| Formula | System | Functional | Remark | Result |
|---|---|---|---|---|
| Rh(CH2CHCH2)(CO)2(a) → Rh(CO)2(a) + CH2CHCH2(a) on oxygen-precovered rhodium (111) at 7.9 O nm⁻² | 1.01 nm² of surface per periodic cell | r2SCAN+rVV10//rev-vdW-DF2 | the same calculation in rev-vdW-DF2 missed its lab check on clean surfaces' barriers; the layer rearranges into a higher form than its reference, and a lower one may exist; the search may have missed a lower arrangement of the layer; DFT didn't follow the whole path; the slab's lower magnetic state isn't used | activation barrier from the adsorbed reactant 1.73 eV; energy of the transition state relative to the gas-phase reactant -0.84 eV; energy of the transition state less that on the clean surface, both relative to the gas 2.44 eV |
| Ru(acac)3* → Ru(acac)2* + acac* on Al-precovered Ru(10-15) (5.9 Al/nm²) | 1.69 nm² cell, acac: acetylacetonate | r2SCAN+rVV10//rev-vdW-DF2 | the same calculation in rev-vdW-DF2 missed its lab check on clean surfaces' barriers; a lower path, on which other bonds change too, may exist | activation barrier from the adsorbed reactant 1.71 eV; energy of the transition state relative to the gas-phase reactant -1.57 eV |